Calculated properties

| compound | case | functional | remark | passivation reaction energy (negative if exothermic) exchanging atoms with orthorhombic S8 (Fermi level at mid-gap of amorphous InGaZnO4) [eV] | ΔE_rxn for passivation from H2S releasing H2 (exothermic negative), at mid-gap EF of amorphous InGaZnO4 [eV] |
|---|---|---|---|---|---|
| V_O + S near the interface of a-SiO2 on a-InGaZnO4 | in the amorphous InGaZnO4, 0.8 Å away from interface 1 | HISS | one site in one model; a lower structure may be missing; includes a wider rearrangement of the stack; an unsure charge correction; not checked against measurements | -0.15 | 0.35 |